crystal, case, theory, remark, initial-state Ga 1s core-level shift (CLS) from the mean Ga binding energy in the defect-free film [eV], initial-state Ga 1s core-level binding energy shift relative to the same atom in the defect-free structure [eV]
amorphous InGaZnO_x (In/Ga/Zn molar ratio 1/4/1), "Ga atom (bonded to 4 O and 1 H; to 5 O without the defect; 1.90 Å from the defect) at an O vacancy holding two H (charge +2; as one H on metal and a hydroxyl; the missing O was bonded to 2 Ga and 1 Zn; nearest metals Ga at 1.8 Å, Ga at 1.9 Å, Zn at 2.6 Å, Ga at 2.9 Å and Ga at 3.7 Å)", DFT (r2SCAN), "not checked against measurements; a learned potential made the glass; without the cell's charged background, about 0.2 eV higher per unit of positive charge; with the core hole its sign may differ", 0.76, 0.63